Task: estimate the r2SCAN+rVV10 result for a free-standing (011) film of 10 cation layers cut from monoclinic (P21/c) HfO2 (bare) (remark: not checked against measurements).
Answer: average bond length d$_{avg}$ of surface O coordinated to 2 metal atoms 1.97 Å, mean net Bader charge of surface O coordinated to 2 metal atoms -1.22 e, average bond length d$_{avg}$ of surface O coordinated to 3 metal atoms 2.11 Å and mean net Bader charge of surface O coordinated to 3 metal atoms -1.32 e

Q: What does r2SCAN+rVV10 give for a free-standing brookite TiO$_{2}$ nanosheet with (010) faces and 8 cation layers (Miller indices referred to a 9.2 × 5.4 × 5.1 Å cell, clean surface) (remark: not checked against measurements)?
A: The average bond length d$_{avg}$ of surface O coordinated to 2 metal atoms is 1.83 Å, the mean net Bader charge of surface O coordinated to 2 metal atoms is -1.08 e, the average bond length d$_{avg}$ of surface O coordinated to 3 metal atoms is 1.94 Å and the mean net Bader charge of surface O coordinated to 3 metal atoms is -1.17 e.

Task: estimate the r2SCAN+rVV10 result for a polar o-phase (Pca21) ZrO$_{2}$ (001) film with 6 layers of metal ions and vacuum on both sides (polarization axis c, -3% applied biaxial strain, 1 OH⁻ bound to the positively poled surface and as many H⁺ to the negatively poled one per 25 Å² cell) (remark: not checked against measurements).
Answer: mean M–(μ_2-O) bond distance on the face with negative bound charge 2.00 Å, average Bader charge of 2-fold cation-coordinated oxygen at the negatively polarized surface -1.24 e, mean M–(μ_3-O) bond distance on the face with negative bound charge 2.15 Å, average Bader charge of 3-fold cation-coordinated oxygen at the negatively polarized surface -1.35 e, mean metal–OH distance for OH bonded to 2 metal atoms at the negative polar face 2.18 Å and average Bader charge of OH coordinated to 2 cations on the negatively polarized surface -0.69 e

Task: estimate the r2SCAN+rVV10 result for a free-standing (110) film of 7 cation layers cut from monoclinic (P21/c) Hf0.5Zr0.5O2 (Hf and Zr in alternate planes, bare) (remark: not checked against measurements).
Answer: mean cation–O bond length for 2-coordinate O on the lower-vacuum-level side 1.99 Å, average QTAIM atomic charge of O coordinated to 2 cations at the surface with the lower vacuum level -1.24 e, mean cation–O bond length for 3-coordinate O on the lower-vacuum-level side 2.11 Å and average QTAIM atomic charge of O coordinated to 3 cations at the surface with the lower vacuum level -1.31 e

Task: estimate the r2SCAN+rVV10 result for a free-standing (10-10) film of 2 cation layers cut from hexagonal (P-3m1) La2O3 (Miller indices referred to a 3.9 × 3.9 × 6.1 Å cell, clean surface) (remark: not checked against measurements; it may have no barrier to the lower form; only metastable).
Answer: average bond length d$_{avg}$ of surface O coordinated to 2 metal atoms 2.20 Å, mean net Bader charge of surface O coordinated to 2 metal atoms -1.34 e, average bond length d$_{avg}$ of surface O coordinated to 4 metal atoms 2.48 Å and mean net Bader charge of surface O coordinated to 4 metal atoms -1.39 e

Q: What does r2SCAN+rVV10 give for a freestanding (100)-oriented rutile SnO$_{2}$ (P42/mnm) film 3 cation layers thick (bare surfaces) (remark: not checked against measurements)?
A: The average bond length d$_{avg}$ of surface O coordinated to 2 metal atoms is 2.00 Å, the mean net Bader charge of surface O coordinated to 2 metal atoms is -1.16 e, the average bond length d$_{avg}$ of surface O coordinated to 3 metal atoms is 2.10 Å and the mean net Bader charge of surface O coordinated to 3 metal atoms is -1.27 e.

Q: What does r2SCAN+rVV10 give for a free-standing (10-10) film of 12 cation layers cut from α (corundum, R-3c) Al2O3 (indexed on a 4.8 × 4.8 × 13.0 Å cell, with 2 × (O added as a peroxide) on each face per 62 Å² cell) (remark: not checked against measurements)?
A: The average bond length d$_{avg}$ of surface O coordinated to 2 metal atoms is 1.74 Å, the mean net Bader charge of surface O coordinated to 2 metal atoms is -1.63 e, the average bond length d$_{avg}$ of surface O coordinated to 3 metal atoms is 1.84 Å, the mean net Bader charge of surface O coordinated to 3 metal atoms is -1.65 e, the mean bond length of peroxide O bound to 2 cations (at the surface) is 1.92 Å and the mean Bader charge of peroxide O bound to 2 cations (at the surface) is -0.86 e.